crystal & symmetry & case & theory & remark & isotropic ¹¹⁹Sn hyperfine coupling constant A_iso [MHz] & anisotropic part (A∥ − a)/2 of the ¹¹⁹Sn hyperfine interaction [MHz] \\
\hline
rutile tin dioxide & P4_2/mnm, #136 & substitutional indium impurity at the tin site (In_Sn), charge +1, spin 1, about C2v symmetry, nucleus: Sn with 6 O at 2.04 to 2.07 Å, 4.76 Å from the atom with the most spin, mean of 2 alike & PBEsol on HSE06 geometries & not a gapped ground state in this method; the isotropic part lacks core polarization & 14.7 & 0.16 \\